{"formula": "tetragonal Nb5Te4", "sg": "I4/m", "case": "Rh(Nb) (12-fold site), 1 of 15 replaced", "xc": "SevenNet-l3i5 (machine-learned potential)", "remark": "doubtful", "ΔE_sub [eV]": -0.11}
{"formula": "tetragonal Pd2Sc2Sn", "sg": "P4/mbm", "case": "Ga(Sn), 1 of 6 replaced", "xc": "optPBE-vdW", "remark": "doubtful: it includes the strain energy of another functional's geometry", "ΔE_sub [eV]": 0.33}
{"formula": "trigonal MoSe3Te5W3", "sg": "P3m1", "case": "vanadium on the W site (next to 6 Se), 1 of 9 replaced", "xc": "rVV10", "ΔE_sub [eV]": -0.54}
{"formula": "cubic Al2CuRu", "sg": "Fm-3m", "case": "Cd(Al), 1 of 16 replaced", "xc": "r²SCAN", "ΔE_sub [eV]": 1.75}
{"formula": "tetragonal Ir2Nb5Ta", "sg": "P-4m2", "case": "Hf(Nb) (site 2 of 2), 1 of 20 replaced", "xc": "BEEF-vdW", "remark": "doubtful: it includes the strain energy of another functional's geometry", "ΔE_sub [eV]": -0.19}
{"formula": "hexagonal palladium monotelluride", "case": "Ta(Pd), 1 of 16 replaced", "xc": "GGA-PBEsol", "ΔE_sub [eV]": 1.06}
{"formula": "tetragonal AlFeMnMo", "sg": "P4mm", "case": "Cu(Mn), 1 of 8 replaced", "xc": "LDA", "remark": "doubtful: it includes the strain energy of another functional's geometry", "ΔE_sub [eV]": 0.61}
{"formula": "monoclinic Co2FeNRh", "sg": "P2/m", "case": "P(N), 1 of 6 replaced", "xc": "r²SCAN", "ΔE_sub [eV]": 1.34}
{"formula": "monoclinic As6Ga4In3P", "sg": "Cm", "case": "Zn(Ga) (site 3 of 4), 1 of 12 replaced", "xc": "MS1", "remark": "doubtful: it includes the strain energy of another functional's geometry", "ΔE_sub [eV]": 0.76}
{"formula": "BaSi2", "sg": "P4332", "case": "Er substituting for Ba, 1 in 8", "xc": "GGA-PBEsol", "remark": "doubtful", "ΔE_sub [eV]": 0.25}
{"formula": "trigonal Ba2Sn3Zn6", "sg": "P31m", "case": "Cs(Ba), 1 of 6 replaced", "xc": "GGA-PBEsol", "ΔE_sub [eV]": 1.89}
{"formula": "tetragonal C3W4", "sg": "I4/mmm", "case": "Si(C) (site 2 of 2), 1 of 15 replaced", "xc": "PET-OMat-S (machine-learned potential)", "ΔE_sub [eV]": 2.41}
{"formula": "tetragonal copper cadmium germanium sulfide", "sg": "I-42m", "case": "Si(Ge), 1 of 4 replaced", "xc": "LDA", "remark": "doubtful: it includes the strain energy of another functional's geometry", "ΔE_sub [eV]": -0.96}
{"formula": "monoclinic BiBrO2Sr", "sg": "P2_1/m", "case": "Sb(Bi), 1 of 6 replaced", "xc": "vdW-DF3-opt1", "ΔE_sub [eV]": -0.20}
{"formula": "tetragonal AgC2Cs", "sg": "P4_2/mmc", "case": "As(C), 1 of 16 replaced", "xc": "PET-OMat-S (machine-learned potential)", "ΔE_sub [eV]": 1.47}
{"formula": "orthorhombic lead tetroxide", "sg": "Pbam", "case": "Ni(Pb) (site 1 of 2), 1 of 12 replaced", "xc": "GGA-PBEsol", "ΔE_sub [eV]": 1.45}